Calculated properties

Formula & Space group & System & Theory & Result \\
\hline
Mn3Sn2Ge & P6/mmm & (10-11) surface, ending in Sn over MnGe & r²SCAN & electron work function 4.67 eV \\
FeSeS & Pmn21 & (001) surface, ending in S over Fe, from the bulk band edges & r²SCAN & ionization energy 5.77 eV \\
(110)-oriented Rh3TmB surface & Pm-3m & terminated by a half-occupied layer of Rh over TmRhB & r²SCAN & γ_surf 2.29 J m⁻² \\
(100)-oriented phase III TlNO3 surface & - & terminated by 2 O over N, from the bulk band edges & r²SCAN & ionization energy 6.82 eV \\
MgCdZn2Se4 & I-42m & Se vacancy, in the growth that favours it most & r²SCAN+rVV10 with HSE06 band edges & defect formation energy ΔHD,q (q = +2, EF = EV) -0.33 eV; defect formation energy ΔHD,q (q = +1, EF = EV) 1.03 eV; defect formation energy ΔHD,q (q = 0, EF = EV) 1.97 eV; defect formation energy ΔHD,q (q = -1, EF = EV) 4.67 eV; defect formation energy ΔHD,q (q = -2, EF = EV) 7.16 eV \\
V3As2 & P4/m & neutral missing vanadium atom, Wyckoff position 2e at (0, 0.5, 0), V-rich limit & r²SCAN & unrelaxed E_form 1.18 eV; net magnetic moment change Δμ -2.6 Bohr magnetons \\
Mg2C & Fm-3m & B on C's site & r²SCAN with HSE06 band edges & zero-phonon line for hole capture in charge state -1 0.75 eV; relaxation energy E_rel (hole capture, initial charge -1) 0.25 eV; ⟨ħω⟩ (h⁺ capture, initial q = -1) 50 meV; Huang–Rhys factor (lower bound) for hole capture in the -1 charge state 5.0; ΔEb (classical, nonradiative hole capture, q = -1) 0.25 eV; luminescence peak if a centre of charge -1 captures a hole radiatively 0.50 eV \\
beta-Si3N4 & P6_3/m & C-on-Si substitution & DD-RSH-CAM & E(-1/-2) - E_VBM 5.03 eV; E_CBM - E(-1/-2) 1.89 eV \\
Sn0.636Zr0.364Se2 & P-3m1 & random alloy & HSE06 & computed band gap Eg 0.83 eV \\
(11-20)-oriented 21R-SiC surface & - & terminated by SiC over SiC & r²SCAN & surface relaxation Δz of the outer Si atoms (relative to the slab center, outward positive) -0.24 Å; surface relaxation Δz of the outer C atoms (relative to the slab center, outward positive) -0.02 Å \\
M-TaYO4 & C2/c & Nd-on-Y substitution, optimal growth conditions for forming the defect & r²SCAN with HSE06 band edges & ΔHf (EF = E_VBM + Eg/2) 0.18 eV \\
(010)-oriented Zn5RuSc6 surface & Cmmm & terminated by Sc2Zn2 over Sc2RuZn & r²SCAN & γ_surf 1.43 J m⁻² \\